DFT results

Calculations on the reaction Ti(N(CH3)2)3(Cp)* → Ti(N(CH3)2)2(Cp)* + N(CH3)2* on Si-terminated C54-TiSi2(111) precovered with 17.6 Ti per nm² (periodic surface cell of 1.82 square nanometres) with rev-vdW-DF2 (remark: the surface itself rearranges) yield a Ti-N bond length in the transition state (breaking bond) of 2.85 Å, a magnitude of the imaginary vibrational wavenumber at the saddle point, slab kept rigid of 69 cm^-1 and a zero-point energy contribution to the forward activation barrier of -0.05 eV.